{"compound": "C18H17N3O2", "space_group": "P-1", "method": "r²SCAN+rVV10 shifted to the HSE06 gap", "refractive index at long wavelengths": 1.80, "electronic permittivity": 3.23, "refractive index at 589 nm": 1.87, "birefringence at long wavelengths": 0.259, "birefringence at 589 nm": 0.353, "Abbe number": 11}
{"compound": "RaMnCl5", "space_group": "Cc", "method": "r²SCAN+U+rVV10 shifted to the HSE06 gap", "refractive index at long wavelengths": 1.97, "electronic permittivity": 3.87, "refractive index at 589 nm": 2.09, "birefringence at long wavelengths": 0.230, "birefringence at 589 nm": 0.348, "onset of direct absorption at 1 per μm [eV]": 2.54}
{"compound": "Na2PbRu3O8", "space_group": "R3m", "method": "r²SCAN shifted to the HSE06 gap", "refractive index at long wavelengths": 2.92, "electronic permittivity": 8.55, "refractive index at 589 nm": 2.72, "birefringence at long wavelengths": 0.824, "birefringence at 589 nm": 0.459, "onset of direct absorption at 1 per μm [eV]": 1.40}
{"compound": "mercury(II) sulfide", "space_group": "Pmmn", "method": "r²SCAN+rVV10 shifted to the HSE06 gap", "refractive index at long wavelengths": 2.95, "electronic permittivity": 8.71, "refractive index at 589 nm": 3.14, "birefringence at long wavelengths": 0.351, "birefringence at 589 nm": 0.201, "onset of direct absorption at 1 per μm [eV]": 0.93, "lab value": "HgS (cinnabar, P3121): refractive index 2.854 (at 589 nm), size of the birefringence 0.351 (single crystal, at 589 nm); HgS (β, cubic, F-43m): electronic permittivity 11.3"}
{"compound": "SrCrU2N5", "space_group": "Immm", "method": "r²SCAN shifted to the HSE06 gap", "refractive index at long wavelengths": 3.40, "electronic permittivity": 11.5, "refractive index at 589 nm": 3.82, "birefringence at long wavelengths": 0.469, "birefringence at 589 nm": 0.808, "onset of direct absorption at 1 per μm [eV]": 1.69}
{"compound": "AgBi2ScS5", "space_group": "Cmc21", "method": "r²SCAN shifted to the HSE06 gap+SOC", "refractive index at long wavelengths": 3.22, "electronic permittivity": 10.4, "refractive index at 589 nm": 3.88, "birefringence at long wavelengths": 0.407, "birefringence at 589 nm": 0.690, "onset of direct absorption at 1 per μm [eV]": 1.54}
{"compound": "Gd4GeO8", "space_group": "Pnma", "method": "r²SCAN shifted to the HSE06 gap", "refractive index at long wavelengths": 1.95, "electronic permittivity": 3.82, "refractive index at 589 nm": 1.99, "birefringence at long wavelengths": 0.043, "birefringence at 589 nm": 0.047, "Abbe number": 44, "lab value": "Gd4GeO8 (phase not stated): refractive index 1.975"}
{"compound": "Pb2PoI2", "space_group": "R-3m", "method": "r²SCAN+rVV10 shifted to the HSE06 gap", "refractive index at long wavelengths": 3.24, "electronic permittivity": 10.5, "refractive index at 589 nm": 4.12, "birefringence at long wavelengths": 0.099, "birefringence at 589 nm": 0.351, "onset of direct absorption at 1 per μm [eV]": 2.10}
{"compound": "RbAl3P6O20", "space_group": "C2221", "method": "r²SCAN shifted to the HSE06 gap", "refractive index at long wavelengths": 1.55, "electronic permittivity": 2.40, "refractive index at 589 nm": 1.56, "birefringence at long wavelengths": 0.006, "birefringence at 589 nm": 0.006, "Abbe number": 91}
{"compound": "ordered Hg0.5Cd0.5I2", "space_group": "P-4m2", "method": "r²SCAN shifted to the HSE06 gap+SOC", "refractive index at long wavelengths": 2.21, "electronic permittivity": 4.89, "refractive index at 589 nm": 2.42, "birefringence at long wavelengths": 0.042, "birefringence at 589 nm": 0.005, "onset of direct absorption at 1 per μm [eV]": 2.29}
{"compound": "Ba2InO3F", "space_group": "P4/nmm", "method": "r²SCAN shifted to the HSE06 gap", "refractive index at long wavelengths": 1.86, "electronic permittivity": 3.48, "refractive index at 589 nm": 1.90, "birefringence at long wavelengths": 0.004, "birefringence at 589 nm": 0.002, "Abbe number": 35}
{"compound": "RbNb4Br11", "space_group": "Pmma", "method": "r²SCAN+rVV10 shifted to the HSE06 gap", "refractive index at long wavelengths": 2.61, "electronic permittivity": 6.80, "refractive index at 589 nm": 2.46, "birefringence at long wavelengths": 0.513, "birefringence at 589 nm": 0.538, "onset of direct absorption at 1 per μm [eV]": 1.29}
{"compound": "Mn8O10Cl3", "space_group": "P1", "method": "r²SCAN+U shifted to the HSE06 gap", "refractive index at long wavelengths": 2.11, "electronic permittivity": 4.45, "refractive index at 589 nm": 2.21, "birefringence at long wavelengths": 0.027, "birefringence at 589 nm": 0.053, "onset of direct absorption at 1 per μm [eV]": 2.52}
{"compound": "barium aluminum oxide", "space_group": "P212121", "method": "r²SCAN shifted to the HSE06 gap", "refractive index at long wavelengths": 1.66, "electronic permittivity": 2.76, "refractive index at 589 nm": 1.68, "birefringence at long wavelengths": 0.002, "birefringence at 589 nm": 0.003, "Abbe number": 58, "lab value": "BaAl2O4 (P63): refractive index 1.683 (at 589 nm)"}
{"compound": "Cs2RbK2CuSb2", "space_group": "R-3m", "method": "r²SCAN+rVV10 shifted to the HSE06 gap", "refractive index at long wavelengths": 2.53, "electronic permittivity": 6.39, "refractive index at 589 nm": 3.31, "birefringence at long wavelengths": 0.280, "birefringence at 589 nm": 0.743, "onset of direct absorption at 1 per μm [eV]": 2.11}
{"compound": "Cs2RbSb2Br9", "space_group": "P-3m1", "method": "r²SCAN+rVV10 shifted to the HSE06 gap", "refractive index at long wavelengths": 2.18, "electronic permittivity": 4.77, "refractive index at 589 nm": 2.45, "birefringence at long wavelengths": 0.004, "birefringence at 589 nm": 0.015, "onset of direct absorption at 1 per μm [eV]": 2.42}